Computed values

At the HSE06-D3(BJ)//r2SCAN+rVV10 with a CCSD(T) cluster correction level, the etch step (*N)2(*NH)Sn(NH2) + HF(g) + H2O(g) → (*N)2(*NH)SnF + H2O(g) + NH3(g) (HF replacing NH2, with H2O as the proton's relay; Sn in place of the reacting Si atom) on β-Si3N4(0001) surface with 6.0 NH2 groups and 6.0 NH groups per nm² (1.50 nm² surface cell) (remark: r2SCAN+rVV10 missed its lab check on barriers; a proton is already shared or passed in the adsorbed state) shows an activation barrier (from the adsorbed state) of 0.50 eV.

At the rev-vdW-DF2//r2SCAN+rVV10 level, the reaction I* + H* → HI(g) (recombinative desorption) at two neighbouring top atoms (Ge-I and Ge-H) on otherwise H-terminated Ge(111) (1.25 nm² surface cell) (remark: r2SCAN+rVV10 missed its lab check on barriers; no saddle was found) shows an activation barrier of 2.26 eV.